Simulation summary

trigonal Ga3P2As (P3m1), (11-20) surface, film thickness 5.8 Å; HSE06@PBE; calculated lowest direct bandgap 1.212 eV
L12 ZnPt3, (111) surface, film thickness 6.8 Å; RPBE (remark: doubtful: it includes the strain energy of another functional's geometry); surface energy σ 1.2 J m-2